Simulation summary

1. Y2Cu2Cd [Immm, #71]: PBEsol V/N 20.3 Å³/atom
2. Sn3Ge6Si5 [R3m, #160]: PET-MAD-S 1.6 (machine-learned potential) elastic tensor component C44 31.62 GPa, νH 0.267, HV (empirical estimate) 5.331 GPa, isotropic aggregate VP 4.935 km s⁻¹, S-wave velocity of the polycrystalline material 2.784 km s⁻¹, Debye temperature from elastic constants 318.4 K
3. Fe5InAl4 [P4/mmm, #123]: PBEsol electronic DOS in a window of about ±0.2 eV centered on the Fermi energy 1.119 states/eV per atom, spin polarisation in the vicinity of the Fermi level -63.60 %, maximum spin magnetic moment on a single atom 2.008 μB
4. AgCuZnGeTe4 [I-4, #82], -1% biaxial strain in the (001) plane: SOGGA electronic DOS in a window of about ±0.2 eV centered on the Fermi energy 0.106 states/eV per atom, strain energy per atom 0.971 meV/atom, mean in-plane stress (negative in compression) -0.556 GPa
5. SrPd6Bi [Cmmm]: SevenNet-l3i5 (machine-learned potential) lowest optical phonon frequency at Γ (imaginary shown as negative) 40.78 cm^-1
6. ScRhSnAl4 [P4/mmm, #123]: r²SCAN lattice parameter a 4.279 Å, unit-cell parameter c 6.824 Å, density 4.979 g cm⁻³, average nearest-neighbor distance 2.652 Å, minimum first-shell coordination distance d_min of Sc 2.987 Å, longest Sc–X distance (X = first-shell neighbor) 3.025 Å
7. Cs2TlCl5 [I4mm, #107]: LAK harmonic mean of the directional hole effective masses 2.084 m_e
8. Hf2VAl [P4/mmm, #123]: r²SCAN spin polarisation in the vicinity of the Fermi level -67.83 %, maximum spin magnetic moment on a single atom 1.792 μB